First-principles data

PET-OMat-S+D3(BJ) (machine-learned potential) predicts that Rb5AgAs2 in R-3m has an elastic constant C44 of 4.31 GPa, a Poisson's ratio (Hill average) of 0.311, a longitudinal speed of sound in a polycrystal of 2.558 km/s, a transverse speed of sound in a polycrystal of 1.339 km/s and an elastic Debye temperature of 135.7 K. PET-OMat-S (machine-learned potential) predicts that ZrTaFe3Co in R3m has an elastic constant C44 of 53.84 GPa, a highest zone-centre vibration of the computed cell of 341.3 cm⁻¹, a Poisson's ratio (Hill average) of 0.289, a longitudinal speed of sound in a polycrystal of 4.617 km/s, a transverse speed of sound in a polycrystal of 2.517 km/s and an elastic Debye temperature of 349.9 K. PET-OMAD-S+D3(BJ) (machine-learned potential) predicts that trigonal magnesium hafnium nitride (MgHfN$_{2}$) in P3m1 has an elastic constant C44 of 8.35 GPa, a Poisson's ratio (Hill average) of 0.377, a longitudinal speed of sound in a polycrystal of 5.610 km/s, a transverse speed of sound in a polycrystal of 2.492 km/s and an elastic Debye temperature of 365.3 K. PET-OMat-S (machine-learned potential) gives trigonal La-Lu-Cu-Ni compound LaLuCu$_{2}$Ni$_{2}$ in P-3m1 an elastic constant C44 of 22.00 GPa, a Poisson's ratio (Hill average) of 0.403, a longitudinal speed of sound in a polycrystal of 3.515 km/s, a transverse speed of sound in a polycrystal of 1.416 km/s and an elastic Debye temperature of 181.1 K. MACE-MPA-0 (machine-learned potential) predicts that rhombohedral Ta-Nb-W-Ru compound TaNb$_{2}$W$_{4}$Ru in R-3m has an elastic constant C44 of 101.5 GPa, a Poisson's ratio (Hill average) of 0.344, a longitudinal speed of sound in a polycrystal of 5.209 km/s, a transverse speed of sound in a polycrystal of 2.538 km/s and an elastic Debye temperature of 333.6 K. DFT (LDA) gives tetragonal magnesium ruthenium cobalt carbide (MgRuCo$_{2}$C) in P4/mmm (remark: doubtful) an elastic constant C44 of 112.9 GPa, a Poisson's ratio (Hill average) of 0.258, a longitudinal speed of sound in a polycrystal of 7.440 km/s, a transverse speed of sound in a polycrystal of 4.251 km/s and an elastic Debye temperature of 633.9 K. PET-OMat-S (machine-learned potential) gives tetragonal Nb-W compound Nb$_{5}$W$_{2}$ in I4/mmm an elastic constant C44 of 12.75 GPa, a Poisson's ratio (Hill average) of 0.431, a longitudinal speed of sound in a polycrystal of 4.605 km/s, a transverse speed of sound in a polycrystal of 1.601 km/s and an elastic Debye temperature of 208.3 K. DFT (PBEsol) predicts that Mn6FeGaO2 in Fm-3m has an elastic constant C44 of 26.83 GPa, a largest spin moment on one atom of 2.813 μB, a Poisson's ratio (Hill average) of 0.350, a longitudinal speed of sound in a polycrystal of 4.652 km/s, a transverse speed of sound in a polycrystal of 2.234 km/s and an elastic Debye temperature of 332.8 K. PET-MAD-S 1.6 (machine-learned potential) predicts that tetragonal Ba$_{2}$Cu$_{2}$STeF$_{2}$ in P4mm has an elastic constant C44 of 26.16 GPa, a Poisson's ratio (Hill average) of 0.315, a longitudinal speed of sound in a polycrystal of 3.876 km/s, a transverse speed of sound in a polycrystal of 2.016 km/s and an elastic Debye temperature of 243.5 K. DFT (PBEsol) predicts that MgV3N in Pm-3m has an elastic constant C44 of 51.36 GPa, a largest spin moment on one atom of 0.078 μB and a Poisson's ratio (Hill average) of 0.383. SevenNet-0 (machine-learned potential) gives tetragonal Co-Ni compound CoNi$_{8}$ in I4/mmm an elastic constant C44 of 113.7 GPa, a Poisson's ratio (Hill average) of 0.339, a longitudinal speed of sound in a polycrystal of 6.066 km/s, a transverse speed of sound in a polycrystal of 2.997 km/s and an elastic Debye temperature of 452.7 K. PET-MAD-S 1.6+D3(BJ) (machine-learned potential) predicts that rhombohedral CdAs$_{2}$S$_{4}$ in R-3m has an elastic constant C44 of 16.20 GPa and a Poisson's ratio (Hill average) of 0.310. PET-OMAD-S (machine-learned potential) predicts that hexagonal indium lead carbide (In$_{2}$PbC) in P6$_{3}$/mmc has an elastic constant C44 of 13.02 GPa, a Poisson's ratio (Hill average) of 0.320, a longitudinal speed of sound in a polycrystal of 3.270 km/s, a transverse speed of sound in a polycrystal of 1.683 km/s and an elastic Debye temperature of 204.5 K. hybrid DFT (HSE06) predicts that tetragonal Y-Fe-Al compound YFe$_{2}$Al$_{2}$ in I4/mmm (remark: doubtful: it relaxed to a cell whose proportions differ from the given one's by over 8%) has an elastic constant C44 of 47.88 GPa and a largest spin moment on one atom of 2.932 μB. PET-OMat-S (machine-learned potential) predicts that tetragonal platinum palladium silicide (Pt$_{2}$PdSi$_{2}$) in P4/mbm has an elastic constant C44 of 28.69 GPa, a Poisson's ratio (Hill average) of 0.409, a longitudinal speed of sound in a polycrystal of 4.322 km/s, a transverse speed of sound in a polycrystal of 1.695 km/s and an elastic Debye temperature of 233.3 K. PET-MAD-S 1.6 (machine-learned potential) gives rhombohedral Al$_{5}$N$_{2}$PAs$_{2}$ in R3m an elastic constant C44 of 48.28 GPa, a Poisson's ratio (Hill average) of 0.278, a Vickers hardness (empirical estimate) of 7.661 GPa, a longitudinal speed of sound in a polycrystal of 6.987 km/s, a transverse speed of sound in a polycrystal of 3.874 km/s and an elastic Debye temperature of 500.8 K. PET-OMat-S (machine-learned potential) predicts that SnGeN2 in R-3m has an elastic constant C44 of 110.1 GPa, a highest zone-centre vibration of the computed cell of 699.8 cm⁻¹, a Poisson's ratio (Hill average) of 0.176, a longitudinal speed of sound in a polycrystal of 6.425 km/s, a transverse speed of sound in a polycrystal of 4.028 km/s and an elastic Debye temperature of 546.5 K. PET-OMat-S (machine-learned potential) gives hexagonal Ru-Ir compound Ru$_{9}$Ir in P-6m2 an elastic constant C44 of 150.0 GPa, a Poisson's ratio (Hill average) of 0.257, a longitudinal speed of sound in a polycrystal of 6.352 km/s, a transverse speed of sound in a polycrystal of 3.634 km/s and an elastic Debye temperature of 500.6 K. MACE-MPA-0 (machine-learned potential) predicts that tetragonal InGa$_{2}$BSb$_{4}$ in P-4m2 has an elastic constant C44 of 30.25 GPa, a Poisson's ratio (Hill average) of 0.314, a Vickers hardness (empirical estimate) of 3.351 GPa, a longitudinal speed of sound in a polycrystal of 3.822 km/s, a transverse speed of sound in a polycrystal of 1.992 km/s and an elastic Debye temperature of 218.8 K. PET-OMat-S (machine-learned potential) predicts that tetragonal Ir-Co-Ni-Al compound Ir$_{2}$CoNiAl$_{4}$ in P4mm has an elastic constant C44 of 122.1 GPa, a Poisson's ratio (Hill average) of 0.276, a longitudinal speed of sound in a polycrystal of 5.775 km/s, a transverse speed of sound in a polycrystal of 3.211 km/s and an elastic Debye temperature of 455.0 K. PET-OMat-S (machine-learned potential) gives hexagonal vanadium molybdenum phosphide (VMoP$_{2}$) in P6$_{3}$/mmc (with the lattice vectors of MnMoP$_{2}$) an elastic constant C44 of 217.3 GPa, a Poisson's ratio (Hill average) of 0.278, a longitudinal speed of sound in a polycrystal of 7.433 km/s, a transverse speed of sound in a polycrystal of 4.123 km/s and an elastic Debye temperature of 573.7 K. SevenNet-l3i5 (machine-learned potential) predicts that rhombohedral vanadium silver selenide (V$_{6}$AgSe$_{8}$) in R-3 has an elastic constant C44 of 21.06 GPa, a Poisson's ratio (Hill average) of 0.367, a longitudinal speed of sound in a polycrystal of 3.843 km/s, a transverse speed of sound in a polycrystal of 1.760 km/s and an elastic Debye temperature of 218.3 K. PET-OMat-S (machine-learned potential) predicts that hexagonal iron cobalt germanide (FeCo$_{6}$Ge) in P-6m2 has an elastic constant C44 of 71.56 GPa, a Poisson's ratio (Hill average) of 0.212, a longitudinal speed of sound in a polycrystal of 5.080 km/s, a transverse speed of sound in a polycrystal of 3.071 km/s and an elastic Debye temperature of 454.2 K. MACE-MPA-0 (machine-learned potential) predicts that hexagonal Ca$_{3}$Ag$_{3}$As$_{2}$Sb in P-62m has an elastic constant C44 of 34.11 GPa, a Poisson's ratio (Hill average) of 0.256, a longitudinal speed of sound in a polycrystal of 4.205 km/s, a transverse speed of sound in a polycrystal of 2.407 km/s and an elastic Debye temperature of 280.4 K.